Simulation summary

Crystal	Space group	Method	Empirically predicted hardness H_V [GPa]	Longitudinal sound speed in the polycrystalline material [km/s]	Shear sound speed (polycrystalline) [km/s]	θ_D from the mean sound velocity [K]
In4AsP3	P-43m	PBE	4.467	4.484	2.486	274.2
Ge7C	P-43m	GFN1-xTB (tight binding)	5.548	5.116	2.689	323.2
Al4As3P	P-43m	revPBE+D3(BJ)	6.369	6.267	3.484	414.0
SnSi7Ge8	F-43m	GFN1-xTB (tight binding)	5.371	5.571	3.005	348.1